With r²SCAN, we obtain for SrAgO₂ (C2/m) a first-step weight loss due to O₂ release of 3.5 %. Calculations on TlBa2SbO6 (C2/m) with r²SCAN yield a first-step weight loss due to O₂ release of 2.3 %. Calculations on LiBa2NiO4 (I-4) with r2SCAN+U yield a first-step weight loss due to O₂ release of 2.0 %. With r²SCAN, we obtain for Sr2RhO4 (I4/mmm) a first-step weight loss due to O₂ release of 1.6 %.